Calculated properties

crystal & space group & method & result \\
\hline
Sc4Cu3Au2 & C2/m & r²SCAN & Sc 3d contribution to N(EF) in states per eV per Sc atom 0.80; Cu 3d contribution to N(EF) in states per eV per Cu atom 0.090; Au 5d contribution to N(EF) in states per eV per Au atom 0.073 \\
YNi₂GeP & #107 & r²SCAN & Y 4d contribution to N(EF) in states per eV per Y atom 0.43; Ni 3d contribution to N(EF) in states per eV per Ni atom 0.50; Ge 4s contribution to N(EF) in states per eV per Ge atom 0.033; Ge 4p contribution to N(EF) in states per eV per Ge atom 0.29; P 3p contribution to N(EF) in states per eV per P atom 0.17 \\
Ta₃Zn & #123 & r²SCAN & Ta 5d contribution to N(EF) in states per eV per Ta atom 0.79; Zn 3d contribution to N(EF) in states per eV per Zn atom 0.019 \\
RuZn₂ & #141 & r²SCAN & Ru 4d contribution to N(EF) in states per eV per Ru atom 0.73; Zn 3d contribution to N(EF) in states per eV per Zn atom 0.011 \\
Ti₃As & #86 & r²SCAN & Ti 3d contribution to N(EF) in states per eV per Ti atom 0.73; As 4s contribution to N(EF) in states per eV per As atom 0.003; As 4p contribution to N(EF) in states per eV per As atom 0.038 \\
SrMg₂Pd₂ & #139 & r²SCAN & Sr 4d contribution to N(EF) in states per eV per Sr atom 0.57; Pd 4d contribution to N(EF) in states per eV per Pd atom 0.19 \\
BaSn & #141 & r²SCAN & Ba 5d contribution to N(EF) in states per eV per Ba atom 0.17; Sn 5s contribution to N(EF) in states per eV per Sn atom 0.043; Sn 5p contribution to N(EF) in states per eV per Sn atom 0.20 \\
LaNiPdSnSb & P4/nmm & r²SCAN & Sb 5s contribution to N(EF) in states per eV per Sb atom 0.020; Sb 5p contribution to N(EF) in states per eV per Sb atom 0.31 \\
Hf₃SnN₂ & #194 & r²SCAN & Hf 5d contribution to N(EF) in states per eV per Hf atom 0.34; Sn 5s contribution to N(EF) in states per eV per Sn atom 0.059; Sn 5p contribution to N(EF) in states per eV per Sn atom 0.17; N 2p contribution to N(EF) in states per eV per N atom 0.070 \\
Pt₃Sn₂Bi & #63 & r²SCAN & Pt 5d contribution to N(EF) in states per eV per Pt atom 0.27; Sn 5s contribution to N(EF) in states per eV per Sn atom 0.096; Sn 5p contribution to N(EF) in states per eV per Sn atom 0.34; Bi 6s contribution to N(EF) in states per eV per Bi atom 0.055; Bi 6p contribution to N(EF) in states per eV per Bi atom 0.39 \\
Li2Mg2NiRhIn2 & P-4m2 & r²SCAN & Ni 3d contribution to N(EF) in states per eV per Ni atom 0.59; Rh 4d contribution to N(EF) in states per eV per Rh atom 0.60; In 5s contribution to N(EF) in states per eV per In atom 0.058; In 5p contribution to N(EF) in states per eV per In atom 0.65 \\
Hf2ZrNiPd3As4 & Pm & r²SCAN & Hf 5d contribution to N(EF) in states per eV per Hf atom 0.12; Zr 4d contribution to N(EF) in states per eV per Zr atom 0.13; Ni 3d contribution to N(EF) in states per eV per Ni atom 0.14; Pd 4d contribution to N(EF) in states per eV per Pd atom 0.053; As 4s contribution to N(EF) in states per eV per As atom 0.003; As 4p contribution to N(EF) in states per eV per As atom 0.058 \\
Ta8Ir & I4/mmm & r²SCAN & Ta 5d contribution to N(EF) in states per eV per Ta atom 0.77; Ir 5d contribution to N(EF) in states per eV per Ir atom 0.40 \\
La₄YSn₃ & #140 & r²SCAN & La 5d contribution to N(EF) in states per eV per La atom 1.18; La 4f contribution to N(EF) in states per eV per La atom 0.083; Y 4d contribution to N(EF) in states per eV per Y atom 0.69; Sn 5s contribution to N(EF) in states per eV per Sn atom 0.016; Sn 5p contribution to N(EF) in states per eV per Sn atom 0.15 \\
Fe2Al & I41/amd & r²SCAN & Fe 3d contribution to N(EF) in states per eV per Fe atom 0.50; Al 3p contribution to N(EF) in states per eV per Al atom 0.27 \\
Ba2In2Ga & C2/m & r²SCAN & Ba 5d contribution to N(EF) in states per eV per Ba atom 0.52; In 5s contribution to N(EF) in states per eV per In atom 0.016; In 5p contribution to N(EF) in states per eV per In atom 0.50; Ga 4s contribution to N(EF) in states per eV per Ga atom 0.004; Ga 4p contribution to N(EF) in states per eV per Ga atom 0.50 \\
Ca₂MgAu₂In₃ & #8 & r²SCAN & Ca 3d contribution to N(EF) in states per eV per Ca atom 0.32; Au 5d contribution to N(EF) in states per eV per Au atom 0.047; In 5s contribution to N(EF) in states per eV per In atom 0.046; In 5p contribution to N(EF) in states per eV per In atom 0.40 \\
Pt₂Cu₂P & #37 & r²SCAN & Pt 5d contribution to N(EF) in states per eV per Pt atom 0.33; Cu 3d contribution to N(EF) in states per eV per Cu atom 0.13; P 3p contribution to N(EF) in states per eV per P atom 0.39 \\
Zn₃Ga₃Sn & #194 & r²SCAN & Zn 3d contribution to N(EF) in states per eV per Zn atom 0.011; Ga 4s contribution to N(EF) in states per eV per Ga atom 0.079; Ga 4p contribution to N(EF) in states per eV per Ga atom 0.34; Sn 5s contribution to N(EF) in states per eV per Sn atom 0.069; Sn 5p contribution to N(EF) in states per eV per Sn atom 0.45 \\
Ca₂In₈Ga & #123 & r²SCAN & Ca 3d contribution to N(EF) in states per eV per Ca atom 0.34; In 5s contribution to N(EF) in states per eV per In atom 0.10; In 5p contribution to N(EF) in states per eV per In atom 0.31; Ga 4s contribution to N(EF) in states per eV per Ga atom 0.075; Ga 4p contribution to N(EF) in states per eV per Ga atom 0.19 \\
Na₂CeSnBr₈ & #10 & r2SCAN+rVV10 & Ce 5d contribution to N(EF) in states per eV per Ce atom 0.14; Ce 4f contribution to N(EF) in states per eV per Ce atom 5.07; Sn 5s contribution to N(EF) in states per eV per Sn atom 1.09; Sn 5p contribution to N(EF) in states per eV per Sn atom 0.013; Br 4p contribution to N(EF) in states per eV per Br atom 0.26 \\
Ba₂AgTl₃ & #8 & r²SCAN & Ba 5d contribution to N(EF) in states per eV per Ba atom 0.65; Ag 4d contribution to N(EF) in states per eV per Ag atom 0.046; Tl 6s contribution to N(EF) in states per eV per Tl atom 0.031; Tl 6p contribution to N(EF) in states per eV per Tl atom 0.63 \\
Sm₅Ir₃ & #130 & r²SCAN & Sm 5d contribution to N(EF) in states per eV per Sm atom 0.75; Ir 5d contribution to N(EF) in states per eV per Ir atom 0.22 \\
Ca₈Rh₂Au₃ & #65 & r²SCAN & Ca 3d contribution to N(EF) in states per eV per Ca atom 0.26; Rh 4d contribution to N(EF) in states per eV per Rh atom 0.18; Au 5d contribution to N(EF) in states per eV per Au atom 0.027 \\
La₃Ga₃Si & #44 & r²SCAN & La 5d contribution to N(EF) in states per eV per La atom 0.97; La 4f contribution to N(EF) in states per eV per La atom 0.069; Ga 4s contribution to N(EF) in states per eV per Ga atom 0.012; Ga 4p contribution to N(EF) in states per eV per Ga atom 0.29; Si 3p contribution to N(EF) in states per eV per Si atom 0.13 \\
Y12ScIn3 & P4/mmm & r²SCAN & Y 4d contribution to N(EF) in states per eV per Y atom 0.84; Sc 3d contribution to N(EF) in states per eV per Sc atom 1.22; In 5s contribution to N(EF) in states per eV per In atom 0.007; In 5p contribution to N(EF) in states per eV per In atom 0.19 \\
Ag₃CuPd₃O₈ & #12 & r2SCAN+U & Ag 4d contribution to N(EF) in states per eV per Ag atom 0.047; Cu 3d contribution to N(EF) in states per eV per Cu atom 0.030; Pd 4d contribution to N(EF) in states per eV per Pd atom 0.44; O 2p contribution to N(EF) in states per eV per O atom 0.15 \\
Na₅PbO₅ & #12 & r²SCAN & Pb 6s contribution to N(EF) in states per eV per Pb atom 0.00; Pb 6p contribution to N(EF) in states per eV per Pb atom 0.006; O 2p contribution to N(EF) in states per eV per O atom 0.56 \\
HfTa₂Si₂ & #127 & r²SCAN & Hf 5d contribution to N(EF) in states per eV per Hf atom 0.32; Ta 5d contribution to N(EF) in states per eV per Ta atom 0.29; Si 3p contribution to N(EF) in states per eV per Si atom 0.045 \\
TaVPt₁₄ & #123 & r²SCAN & Ta 5d contribution to N(EF) in states per eV per Ta atom 0.29; V 3d contribution to N(EF) in states per eV per V atom 1.52; Pt 5d contribution to N(EF) in states per eV per Pt atom 0.87 \\
Ag₂AuAl & #12 & r²SCAN & Ag 4d contribution to N(EF) in states per eV per Ag atom 0.043; Au 5d contribution to N(EF) in states per eV per Au atom 0.067; Al 3p contribution to N(EF) in states per eV per Al atom 0.36 \\
TiRhGe & #62 & r²SCAN & Ti 3d contribution to N(EF) in states per eV per Ti atom 1.36; Rh 4d contribution to N(EF) in states per eV per Rh atom 0.66; Ge 4s contribution to N(EF) in states per eV per Ge atom 0.011; Ge 4p contribution to N(EF) in states per eV per Ge atom 0.25 \\